Simulation summary

Mg₆Si₂N in Fm-3m
functional: PET-OMat-S (machine-learned potential)
polycrystalline longitudinal elastic wave velocity vl: 6.887 km s⁻¹
isotropic aggregate VS: 4.025 km s⁻¹
θD^el: 516.3 K

Ti₆TlSnC₂ in Fm-3m
functional: DFT (PBEsol)
polycrystalline longitudinal elastic wave velocity vl: 6.173 km s⁻¹
isotropic aggregate VS: 3.396 km s⁻¹
θD^el: 458.7 K

Rb2ZrBr6 in Fm-3m
functional: DFT (PBEsol)
polycrystalline longitudinal elastic wave velocity vl: 2.289 km s⁻¹
isotropic aggregate VS: 1.269 km s⁻¹
θD^el: 130.9 K

NbMnIrAl in F-43m
functional: PET-OMat-S (machine-learned potential)
polycrystalline longitudinal elastic wave velocity vl: 5.892 km s⁻¹
isotropic aggregate VS: 3.172 km s⁻¹
θD^el: 433.6 K

RaTe in Fm-3m
functional: HSE06 hybrid DFT
polycrystalline longitudinal elastic wave velocity vl: 2.834 km s⁻¹
isotropic aggregate VS: 1.609 km s⁻¹
θD^el: 147.1 K

FePtPdNi in I-4m2
functional: DFT (PBEsol)
polycrystalline longitudinal elastic wave velocity vl: 5.153 km s⁻¹
isotropic aggregate VS: 2.696 km s⁻¹
θD^el: 381.7 K

Al3GaSb3As in R3m
functional: PET-MAD-S 1.6 (machine-learned potential)
polycrystalline longitudinal elastic wave velocity vl: 4.601 km s⁻¹
isotropic aggregate VS: 2.597 km s⁻¹
θD^el: 284.3 K

Mg4As7P in P1
functional: DFT (PBEsol)
polycrystalline longitudinal elastic wave velocity vl: 4.483 km s⁻¹
isotropic aggregate VS: 2.214 km s⁻¹
θD^el: 248.7 K

In3Ga2P4Sb in Cm
functional: DFT (PBEsol)
polycrystalline longitudinal elastic wave velocity vl: 4.802 km s⁻¹
isotropic aggregate VS: 2.681 km s⁻¹
θD^el: 304.9 K

CoPt2Cu in R3m
functional: DFT (PBEsol)
polycrystalline longitudinal elastic wave velocity vl: 4.782 km s⁻¹
isotropic aggregate VS: 2.455 km s⁻¹
θD^el: 345.6 K

Ca6La3Al2GaN3 in C2/m
functional: r2SCAN meta-GGA
polycrystalline longitudinal elastic wave velocity vl: 5.310 km s⁻¹
isotropic aggregate VS: 3.111 km s⁻¹
θD^el: 354.7 K

CsRbNbVN₄ in F-43m
functional: HSE06 hybrid DFT
polycrystalline longitudinal elastic wave velocity vl: 6.077 km s⁻¹
isotropic aggregate VS: 2.968 km s⁻¹
θD^el: 369.2 K

Ra₂CaSeO₆ in Fm-3m
functional: PET-MAD-S 1.6 (machine-learned potential)
polycrystalline longitudinal elastic wave velocity vl: 5.200 km s⁻¹
isotropic aggregate VS: 3.084 km s⁻¹
θD^el: 418.8 K

InGaAl4P6 in P1
functional: r2SCAN meta-GGA
polycrystalline longitudinal elastic wave velocity vl: 6.987 km s⁻¹
isotropic aggregate VS: 3.982 km s⁻¹
θD^el: 475.9 K

Ba₂Pt₂Ga₂SnPbGe₂ in C2
functional: DFT (PBEsol)
polycrystalline longitudinal elastic wave velocity vl: 3.630 km s⁻¹
isotropic aggregate VS: 1.996 km s⁻¹
θD^el: 231.9 K

Nb₃V₃CoRh in R3
functional: DFT (PBEsol)
polycrystalline longitudinal elastic wave velocity vl: 6.360 km s⁻¹
isotropic aggregate VS: 3.329 km s⁻¹
θD^el: 455.1 K

Ti₁₂CuNi₃ in I4/mmm
functional: DFT (PBEsol)
polycrystalline longitudinal elastic wave velocity vl: 6.026 km s⁻¹
isotropic aggregate VS: 3.024 km s⁻¹
θD^el: 411.0 K

Sc₆In₂O in Fm-3m
functional: MACE-MPA-0 (machine-learned potential)
polycrystalline longitudinal elastic wave velocity vl: 5.385 km s⁻¹
isotropic aggregate VS: 3.171 km s⁻¹
θD^el: 382.7 K

Sr₂PdAg in Fm-3m
functional: PET-MAD-S 1.6 (machine-learned potential)
polycrystalline longitudinal elastic wave velocity vl: 3.256 km s⁻¹
isotropic aggregate VS: 1.632 km s⁻¹
θD^el: 181.2 K

V₁₂AlSn₃ in Fm-3
functional: DFT (PBEsol)
polycrystalline longitudinal elastic wave velocity vl: 5.398 km s⁻¹
isotropic aggregate VS: 1.962 km s⁻¹
θD^el: 272.5 K

ordered Sn₀.₅Si₀.₃Ge₀.₂ in Cm
functional: SevenNet-0 (machine-learned potential)
polycrystalline longitudinal elastic wave velocity vl: 3.703 km s⁻¹
isotropic aggregate VS: 1.665 km s⁻¹
θD^el: 183.8 K

Li₄Sr₄BiSb₃ in I4mm
functional: HSE12
polycrystalline longitudinal elastic wave velocity vl: 3.825 km s⁻¹
isotropic aggregate VS: 2.324 km s⁻¹
θD^el: 251.7 K

Mn₃Ga₂Al₂ in C2/m
functional: DFT (PBEsol)
polycrystalline longitudinal elastic wave velocity vl: 5.946 km s⁻¹
isotropic aggregate VS: 3.345 km s⁻¹
θD^el: 470.1 K

ordered TaMo₀.₅W₀.₅SiC₃ in Cm
functional: DFT (PBEsol)
polycrystalline longitudinal elastic wave velocity vl: 6.091 km s⁻¹
isotropic aggregate VS: 2.963 km s⁻¹
θD^el: 430.3 K